According to RPBE, substitutional B on the Si site at the (112)[1-10] symmetric tilt grain boundary of C11b MoSi2 (segregant areal density 1.22 nm^-2) (remark: not checked against measurements) has an E_seg at the most stable site vs. the same site type in bulk MoSi2 (negative if bound) of -1.26 eV.